Calculated properties

[HSE06] Si-I, interstitial gold, charge 0, spin 1/2, about Td symmetry, nucleus: Si with 4 Si at 2.35 to 2.36 Å, 9.74 Å from the atom with the most spin, mean of 12 alike (remark: this charge is never the stable one; probably depends on the cell's size): net unpaired spin inside the atomic Voronoi polyhedron = 0.005 electrons, p-projected spin magnetization within the atom's PAW sphere = 0.001 electrons